{"formula": "α-cristobalite SiO2(101) surface with 4.9 single silanol groups per nm²", "case": "N atom (in C6H19N3OTa; bonded to 2 C and Ta; N-C 1.45 to 1.46 Å, N-Ta 2.00 Å) of the adsorbed product of the step O-Ta(NMe2)4* + H2O → O-Ta(NMe2)3(OH)* + HNMe2 (earlier: Ta(NMe2)5 binds at O-H and loses NMe2 as HNMe2), adsorbate coverage of 0.61 per nm²", "xc": "PBEsol ΔSCF on r2SCAN+rVV10 geometries", "remark": "not checked against measurements; the product may have lower forms", "N 1s core-level shift referenced to N with 2 C neighbours and one Ta neighbour in Ta(NMe2)5 vapour, averaged over 5 such atoms [eV]": 0.72}